{"formula": "Mg2V2Zr", "sg": "I4/mmm", "xc": "HSE", "remark": "not the ground state; doubtful", "electronic DOS in a window of about ±0.2 eV centered on the Fermi energy [states/eV per atom]": 0.616}
{"formula": "monoclinic Ba3LaO4", "sg": "C2/m", "case": "-4.5% biaxial strain in the (001) plane, other dimensions held", "xc": "r²SCAN", "electronic DOS in a window of about ±0.2 eV centered on the Fermi energy [states/eV per atom]": 0.206, "strain energy Es [meV per atom]": 57.76, "mean biaxial stress (tension positive) [GPa]": -11.63}
{"formula": "hexagonal Sc2ZrO", "sg": "P6_3/mmc", "xc": "PBEsol+U", "electronic DOS in a window of about ±0.2 eV centered on the Fermi energy [states/eV per atom]": 0.774}
{"formula": "trigonal IrAgCu2Al4", "sg": "P3m1", "xc": "LDA", "electronic DOS in a window of about ±0.2 eV centered on the Fermi energy [states/eV per atom]": 0.234}
{"formula": "SrSi2", "sg": "P63/mmc", "xc": "WC", "electronic DOS in a window of about ±0.2 eV centered on the Fermi energy [states/eV per atom]": 0.287}
{"formula": "orthorhombic CaLiAuAl", "sg": "Cmc2_1", "case": "on the lattice of CaMgAuAl", "xc": "HSE", "electronic DOS in a window of about ±0.2 eV centered on the Fermi energy [states/eV per atom]": 0.375}
{"formula": "rhombohedral Sc2GeSe", "sg": "R-3m", "xc": "OFR2", "electronic DOS in a window of about ±0.2 eV centered on the Fermi energy [states/eV per atom]": 0.183, "average vF [10⁵ m/s]": 5.436}
{"formula": "orthorhombic RhCu5", "sg": "Cmmm", "case": "+3.6% shear strain between [100] and [001]", "xc": "GGA-PBEsol", "electronic DOS in a window of about ±0.2 eV centered on the Fermi energy [states/eV per atom]": 0.482, "strain energy Es [meV per atom]": 4.443, "σ_shear [GPa]": 3.292}
{"formula": "monoclinic PdTe5", "sg": "P2/m", "case": "+5.4% shear strain between [100] and [010]", "xc": "HISS", "electronic DOS in a window of about ±0.2 eV centered on the Fermi energy [states/eV per atom]": 0.253, "strain energy Es [meV per atom]": 6.692, "σ_shear [GPa]": 1.474}
{"formula": "tetragonal HfAlC2", "sg": "P4/mmm", "xc": "HSE", "electronic DOS in a window of about ±0.2 eV centered on the Fermi energy [states/eV per atom]": 0.508, "average vF [10⁵ m/s]": 4.773, "Hill-averaged shear modulus GH [GPa]": 101.9, "Hill Young's modulus EH [GPa]": 261.4, "c11 [GPa]": 368.1, "c12 [GPa]": 160.3}
{"formula": "tetragonal MoIrNiZn", "sg": "I-4m2", "xc": "GGA-PBEsol", "electronic DOS in a window of about ±0.2 eV centered on the Fermi energy [states/eV per atom]": 0.772, "average vF [10⁵ m/s]": 2.633, "Hill-averaged shear modulus GH [GPa]": 75.67, "Hill Young's modulus EH [GPa]": 206.5, "c11 [GPa]": 291.4, "c12 [GPa]": 230.9}
{"formula": "rhombohedral Ga4AlN2As3", "sg": "R3m", "case": "+0.5% biaxial strain in the (0001) plane", "xc": "HSE", "electronic DOS in a window of about ±0.2 eV centered on the Fermi energy [states/eV per atom]": 0.070, "strain energy Es [meV per atom]": 0.498, "mean biaxial stress (tension positive) [GPa]": 0.899}